First-principles data

Formula & Symmetry & System & Theory & Remark & Result \\
\hline
CrS & P63/mmc & +2.4% biaxial strain in the (0001) plane & r2SCAN & - & magnetic moment 0.00 Bohr magnetons per atom \\
Al3CuCo & I4mm & - & PET-OMat-S (machine-learned potential) & doubtful: it relaxed to a cell whose proportions differ from the given one's by over 8% & arithmetic mean of the Voigt and Reuss shear moduli 39.07 GPa; aggregate Young's modulus Y (VRH) 106.2 GPa; VRH Poisson's ratio 0.359; longitudinal acoustic velocity (polycrystalline average) 5.880 km/s; aggregate shear-wave velocity VS 2.760 km/s; Debye temperature (elastic) 391.7 K \\